At the DFT (PBE) level, HO–Si(CH2)–O–Si–H dimers at +0.5% strain shows a ΔE(strain + steric) of 1.05 eV per dimer and an ionisation energy of 4.00 eV.